Compound; Space group; Method; Room-temperature resistivity [μΩ-cm]
ScZrCN; No. 123; r²SCAN; 16.0
MoCoP2; No. 194; r²SCAN; 27.2
ThCr2Si2-type YIr2Si2; -; r²SCAN; 17.9
Ca2Pd3Al; No. 166; r²SCAN; 14.6
Ba2RhH4; No. 139; r²SCAN; 22.4
Nb3Bi2; No. 139; GGA-PBEsol; 35.1
BaMg2Au2; No. 139; r²SCAN; 14.8
SrRu2P2; I4/mmm; GGA-PBEsol; 24.0
LuAlSi; No. 63; r²SCAN; 14.5
Zr2ReIn; No. 123; GGA-PBEsol; 29.5
KHg2; No. 74; GGA-PBEsol; 44.2
CaMg2Pt; No. 63; GGA-PBEsol; 12.7
ThPtSi; I41md; GGA-PBEsol; 101.6
NiRhBe2; No. 225; GGA-PBEsol; 3.8
LaNi4Ga; P-6m2; r²SCAN; 26.9
YPt2Be2C; No. 139; r²SCAN; 8.4